DFT results

Formula	Symmetry	Case	Theory	Remark	Energy of substitution [eV]
Sc4PdAu2Ga intermetallic	R-3m	indium substitutional on gallium, substitution level 1/4	r²SCAN+SOC	-	0.35
strontium platinum silver antimonide (Sr2Pt3AgSb4)	C222	potassium substitutional on strontium, substitution level 1/6	OFR2	doubtful: it includes the strain energy of another functional's geometry	1.59
LaScGa6 intermetallic	P4/mmm	tin substitutional on gallium (next to 8 Ga and 4 La), substitution level 1/24	HSE	-	0.06
strontium digermanide	R-3m	tin substitutional on germanium (site 1 of 2), substitution level 1/16	HSE	doubtful: it includes the strain energy of another functional's geometry	0.00
YAlO3	Pnma	Se substituting for Al, 1 in 8	r²SCAN	-	11.12
RuNi3Al4 intermetallic	P4/mmm	platinum substitutional on nickel (next to 8 Al and 6 Ni), substitution level 1/12	PET-OMat-S (machine-learned potential)	-	-0.62
titanium selenide (Ti3Se)	P1	sulfur substitutional on selenium, substitution level 1/8	r²SCAN+D3(BJ)-ATM	-	-0.86
Sn3Ge4Si5	Cm	antimony substitutional on tin (next to 2 Ge, 1 Si and 1 Sn), substitution level 1/6	r²SCAN	-	0.58
In2Ga3P3As2	Cm	Mg substituting for Ga (site 2 of 3), 1 in 9	r²SCAN	doubtful	0.13
Ga2Al3N4P	R3m	carbon substitutional on nitrogen (site 3 of 4), substitution level 1/12	GGA-PBEsol	doubtful: it relaxed to a cell whose proportions differ from the given one's by over 8%	1.74
indium gallium aluminum arsenide (InGa3Al4As8)	Cm	germanium substitutional on arsenic (site 5 of 8), substitution level 1/24	GGA-PBEsol	doubtful	1.65
delafossite silver aluminate	R-3m	bromine substitutional on oxygen, substitution level 1/14	SevenNet-0 (machine-learned potential)	-	3.72
zirconium tritelluride	P2_1/m	sulfur substitutional on tellurium (site 1 of 3), substitution level 1/24	rVV10	-	-0.77
vanadium selenide (V9Se8)	P1	sulfur substitutional on selenium (site 2 of 8), substitution level 1/16	GGA-PBEsol	-	-0.74
ordered LaTe0.75S0.25	R-3m	yttrium substitutional on lanthanum (next to 6 Te), substitution level 1/16	GGA-PBEsol	-	0.41
AgCu2PS4	Pmn21	Br substituting for S (site 1 of 3), 1 in 16	vdW-DF2	doubtful: it includes the strain energy of another functional's geometry	0.28
Hf2CN	Pmm2	oxygen substitutional on nitrogen (site 3 of 4), substitution level 1/8	GGA-PBEsol	-	-1.28
L12 Ni3Sn	Pm-3m	iron substitutional on nickel, substitution level 1/24	PET-OMat-S (machine-learned potential)	-	0.59
Ba2ZrSnO6	Fm-3m	Ga substituting for Sn, 1 in 4	MACE-MPA-0 (machine-learned potential)	-	0.97
ordered CdS0.6Se0.4	Cm	tellurium substitutional on sulfur (site 1 of 2), substitution level 1/9	HSE	doubtful: it includes the strain energy of another functional's geometry	0.48
YZnSn intermetallic	P6_3/mmc	lead substitutional on tin, substitution level 1/12	PET-OMAD-S (machine-learned potential)	-	0.60
CaAg6Ga4 intermetallic	P-6m2	gold substitutional on silver (10-fold site), substitution level 1/18	r²SCAN+rVV10	doubtful: it includes the strain energy of another functional's geometry	-0.57
Ga2AsSb	P1	Te substituting for As (site 2 of 2), 1 in 8	DFT-LDA	doubtful: it includes the strain energy of another functional's geometry	0.64
Ba5InAl5 intermetallic	P-6m2	tin substitutional on aluminum (4-fold site), substitution level 1/15	MS-B86bl	doubtful: it includes the strain energy of another functional's geometry	-0.59